Calculated properties

KRbI2O6 (space group Pm) | PBEsol (remark: without LO-TO splitting) | highest phonon wavenumber at q = 0 (without LO–TO splitting) 763 cm⁻¹
Hf2Ge (space group I4/mcm), +4.5% shear strain between [001] and [110] | PBEsol (remark: without LO-TO splitting) | highest phonon wavenumber at q = 0 (without LO–TO splitting) 261 cm⁻¹